Computed values

[r2SCAN] GeLa2Ni4Sn3 in P-4m2: DOS at the Fermi level (SOC included) = 0.65 per eV per atom
[r2SCAN+U+rVV10] nickel perrhenate (NiRe2O8) in C2/m: electron effective mass at 15° from the normal to the bc plane = 1.7 m_0, electron effective mass along b = 11 m_0, effective mass of electrons at an angle of 15° to the crystallographic c axis = 17 m_0